[Boltzmann equation in r2SCAN] orthorhombic Mg2InSbN4 (Pmn2_1, no. 31): off-diagonal fraction κOD/κL at 300 K (BTE, r2SCAN) = 0.24 %, anisotropy factor κ_lat(max)/κ_lat(min) at T = 300 K from the BTE with the r2SCAN meta-GGA = 1.64, smallest eigenvalue of the κL tensor at 300 K (r2SCAN-BTE) = 37.26 W m-1 K-1, ⟨Γ/ω⟩ (phonon BTE, r2SCAN, 300 K) = 0.42 %, mean κ_lat at T = 300 K obtained by solving the phonon Boltzmann equation with r2SCAN force constants = 48.83 W m-1 K-1
[Boltzmann equation in r2SCAN] monoclinic scandium oxyfluoride (P2_1/c, no. 14): off-diagonal fraction κOD/κL at 300 K (BTE, r2SCAN) = 6.96 %, lattice thermal conductivity anisotropy κ_max/κ_min at 300 K (r2SCAN) = 1.45, lowest directional κL at 300 K (r2SCAN) = 6.48 W m-1 K-1, mean fractional phonon linewidth ⟨Γ/ω⟩ at T = 300 K from r²SCAN = 1.9 %, mean κ_lat at T = 300 K obtained by solving the phonon Boltzmann equation with r2SCAN force constants = 8.02 W m-1 K-1
[Boltzmann equation in r2SCAN+rVV10] α-tin selenide (Pnma, no. 62): off-diagonal fraction κOD/κL at 300 K (BTE, r2SCAN) = 4.00 %, κL,max/κL,min (r2SCAN+vdW, 300 K) = 3.07, smallest eigenvalue of the κL tensor at 300 K (r2SCAN-BTE) = 0.93 W m-1 K-1, mean relative phonon linewidth at 300 K (dispersion-corrected r2SCAN) = 1.8 %, mean κ_lat at T = 300 K obtained by solving the phonon Boltzmann equation with r2SCAN force constants = 1.74 W m-1 K-1 [observed: thermal conductivity = 1.8 W/(m K) (Pnma, single crystal, 298 K, lattice part, near-stoichiometric crystal)]
[Boltzmann equation in r2SCAN] ZnGa10O16 (R3m): off-diagonal fraction κOD/κL at 300 K (BTE, r2SCAN) = 7.37 %, anisotropy factor κ_lat(max)/κ_lat(min) at T = 300 K from the BTE with the r2SCAN meta-GGA = 1.02, smallest eigenvalue of the κL tensor at 300 K (r2SCAN-BTE) = 13.26 W m-1 K-1, ⟨Γ/ω⟩ (phonon BTE, r2SCAN, 300 K) = 1.62 %, mean κ_lat at T = 300 K obtained by solving the phonon Boltzmann equation with r2SCAN force constants = 13.36 W m-1 K-1, average lattice thermal conductivity at 300 K for a grain size of 20 nm (r2SCAN) = 3.35 W m-1 K-1
[Boltzmann equation in r2SCAN] rhombohedral manganese iron sulfide Mn3FeS6 (R-3, no. 148): off-diagonal fraction κOD/κL at 300 K (BTE, r2SCAN) = 17.41 %, mean fractional phonon linewidth ⟨Γ/ω⟩ at T = 300 K from r²SCAN = 5.2 %
[Boltzmann equation in r2SCAN+rVV10] sulvanite-type Cu3NbTe4: off-diagonal fraction κOD/κL at 300 K (BTE, r2SCAN) = 1.11 %, anisotropy factor κ_lat(max)/κ_lat(min) at T = 300 K from the BTE with the r2SCAN meta-GGA = 1.00, smallest eigenvalue of the κL tensor at 300 K (r2SCAN-BTE) = 5.68 W m-1 K-1, ⟨Γ/ω⟩ (phonon BTE, r2SCAN, 300 K) = 1.01 %, mean κ_lat at T = 300 K obtained by solving the phonon Boltzmann equation with r2SCAN force constants = 5.68 W m-1 K-1
[Boltzmann equation in r2SCAN+rVV10] hexagonal lithium borocarbide (LiBC) (P6_3/mmc, no. 194): off-diagonal fraction κOD/κL at 300 K (BTE, r2SCAN) = 0.36 %, anisotropy factor κ_lat(max)/κ_lat(min) at T = 300 K from the BTE with the r2SCAN meta-GGA = 4.74, smallest eigenvalue of the κL tensor at 300 K (r2SCAN-BTE) = 27.99 W m-1 K-1, ⟨Γ/ω⟩ (phonon BTE, r2SCAN, 300 K) = 0.66 %, mean κ_lat at T = 300 K obtained by solving the phonon Boltzmann equation with r2SCAN force constants = 97.80 W m-1 K-1, orientationally averaged lattice contribution to the thermal conductivity for a crystallite size of 20 nm at 300 K (vdW-corrected r2SCAN) = 28.52 W m-1 K-1
[Boltzmann equation in r2SCAN+rVV10] trigonal Ca2Ga2SeS4 (P-3m1, no. 164): off-diagonal fraction κOD/κL at 300 K (BTE, r2SCAN) = 2.11 %, anisotropy factor κ_lat(max)/κ_lat(min) at T = 300 K from the BTE with the r2SCAN meta-GGA = 6.42, smallest eigenvalue of the κL tensor at 300 K (r2SCAN-BTE) = 1.66 W m-1 K-1, ⟨Γ/ω⟩ (phonon BTE, r2SCAN, 300 K) = 1.38 %, mean phonon thermal conductivity κph at 300 K from r2SCAN (van der Waals interactions included for layered and chain compounds) = 7.65 W m-1 K-1
[Boltzmann equation in r2SCAN+rVV10] CdInSbTe (R3m): off-diagonal fraction κOD/κL at 300 K (BTE, r2SCAN) = 1.00 %, anisotropy factor κ_lat(max)/κ_lat(min) at T = 300 K from the BTE with the r2SCAN meta-GGA = 1.05, smallest eigenvalue of the κL tensor at 300 K (r2SCAN-BTE) = 5.27 W m-1 K-1, ⟨Γ/ω⟩ (phonon BTE, r2SCAN, 300 K) = 1.90 %, mean κ_lat at T = 300 K obtained by solving the phonon Boltzmann equation with r2SCAN force constants = 5.45 W m-1 K-1
[Boltzmann equation in r2SCAN+rVV10] YCuTe2 (P2/m): off-diagonal fraction κOD/κL at 300 K (BTE, r2SCAN) = 7.87 %, anisotropy factor κ_lat(max)/κ_lat(min) at T = 300 K from the BTE with the r2SCAN meta-GGA = 2.03, smallest eigenvalue of the κL tensor at 300 K (r2SCAN-BTE) = 1.41 W m-1 K-1, ⟨Γ/ω⟩ (phonon BTE, r2SCAN, 300 K) = 3.12 %, mean κ_lat at T = 300 K obtained by solving the phonon Boltzmann equation with r2SCAN force constants = 2.10 W m-1 K-1
[Boltzmann equation in r2SCAN] RaMn2As2 (I4/mmm): off-diagonal fraction κOD/κL at 300 K (BTE, r2SCAN) = 1.45 %, ⟨Γ/ω⟩ (phonon BTE, r2SCAN, 300 K) = 1.21 %
[Boltzmann equation in r2SCAN] half-Heusler LaPdBi: off-diagonal fraction κOD/κL at 300 K (BTE, r2SCAN) = 2.00 %, anisotropy factor κ_lat(max)/κ_lat(min) at T = 300 K from the BTE with the r2SCAN meta-GGA = 1.00, smallest eigenvalue of the κL tensor at 300 K (r2SCAN-BTE) = 2.67 W m-1 K-1, ⟨Γ/ω⟩ (phonon BTE, r2SCAN, 300 K) = 1.30 %, lattice thermal conductivity (κxx + κyy + κzz)/3 at 300 K in r2SCAN = 2.7 W m-1 K-1